Simulation summary

1. Ag2HgSiSe3Te (Cm): HSE06 hybrid DFT (remark: doubtful: it includes the strain energy of another functional's geometry) ΔEf -0.3 eV atom⁻¹
2. rock-salt GaTe (Fm-3m), at 4 GPa: WC density of electronic states g(E) within roughly 0.2 eV on either side of the Fermi level 0.371 states/eV per atom, Fermi velocity averaged over the Fermi surface 12.18 10⁵ m/s
3. trigonal selenium (P3121), +1.5% uniaxial strain along [11-20]: rev-vdW-DF2 harmonic average of the effective mass of holes over crystal directions 0.264 m0, E_strained − E_unstrained 0.270 meV/atom, uniaxial stress σ (positive in tension) 0.280 GPa; vs experiment: unstrained Se (trigonal, P3121): hole mass = 1.4 m_e (density-of-states)
4. trigonal hafnium tin sulfide HfSn2S6 (P-31m): HSE06 hybrid DFT calculated direct band gap 1.759 eV